First-principles data

## CaMg4Y (F-43m)
PBEsol results
DOS near E_F (about ±0.2 eV): 0.703 states/eV per atom

## Hf3CN2 (P-3m1), biaxially strained by +0.8% in the (0001) plane
PBE results
DOS near E_F (about ±0.2 eV): 0.274 states/eV per atom
E_strain: 2.374 meV/atom
half-trace of the in-plane stress tensor (compression negative): 4.142 GPa

## HfMoN2 (P-6m2), at 5 GPa
r2SCAN results
DOS near E_F (about ±0.2 eV): 0.246 states/eV per atom
Fermi-surface average of v_F: 2.333 10⁵ m/s

## MoReP2Cl2 (Cm), biaxially strained by -3% in the (100) plane
PBE+D3(BJ) results
DOS near E_F (about ±0.2 eV): 0.485 states/eV per atom
E_strain: 21.81 meV/atom
half-trace of the in-plane stress tensor (compression negative): -6.740 GPa

## Ba3Al2Sn2 (Immm), biaxially strained by +0.8% in the (001) plane
PBEsol results
DOS near E_F (about ±0.2 eV): 0.385 states/eV per atom
E_strain: 0.872 meV/atom
half-trace of the in-plane stress tensor (compression negative): 0.566 GPa

## beta-MoGe2 (I4/mmm)
PBEsol results
DOS near E_F (about ±0.2 eV): 0.233 states/eV per atom
Fermi-surface average of v_F: 4.003 10⁵ m/s

## IrCu (P-6m2), uniaxially strained by -1.5% along [1-100]
PBE results
DOS near E_F (about ±0.2 eV): 1.175 states/eV per atom
Fermi-surface average of v_F: 3.074 10⁵ m/s

## Al2CS (R-3m), uniaxially strained by +1% along [1-100]
PW91 results
DOS near E_F (about ±0.2 eV): 0.033 states/eV per atom